Simulation summary

HSE06 predicts that In6CdSr3O12Te [R3m] (remark: doubtful: it includes the strain energy of another functional's geometry) has an alloy formation enthalpy from the I-43m parent compounds Sr4In6O12Te and Cd4In6O12Te of -0.047 meV/atom.